Simulation summary

Q: What does LDA give for a neutral Te vacancy (site 2 of 2) in a sheet of As2Te3 (30-atom cell)?
A: The E_vac − E_CBM is 3.95 eV.

Q: What does PBE give for K4SeTe(11-20) surface in #166 (5.6 Å thick film)?
A: The E_vac − E_CBM is 1.72 eV.

Task: estimate the LDA result for SrH2(111) surface in #225 (10.2 Å thick film).
Answer: E_vac − E_CBM 3.00 eV

Q: What does PBE give for Al2AsSb(11-20) surface in #160 (10.6 Å thick film)?
A: The E_vac − E_CBM is 4.41 eV.

Task: estimate the RPBE result for a sheet of MoTe2.
Answer: E_vac − E_CBM 3.56 eV

Task: estimate the SCAN result for diamond cubic Si(001) surface in #227 (film thickness: 4.1 Å, termination: H).
Answer: E_vac − E_CBM 3.38 eV

Q: What does HSE06@PBE give for C(10-11) surface in #148 (film thickness: 4.0 Å, termination: H)?
A: The E_vac − E_CBM is 0.85 eV.

Q: What does HSE06@PBE give for a 2D slab of 3R-GaSe (1 layer thick)?
A: The E_vac − E_CBM is 3.33 eV.
Experiment gives GaSe (phase not stated) an electron affinity of 3.35 eV.